crystal & space group & case & method & surface formation energy [J/m2] \\
\hline
IrCuAl4 & I422 & (100) surface, 12.2 Å film & DFT-PBE & 1.48 \\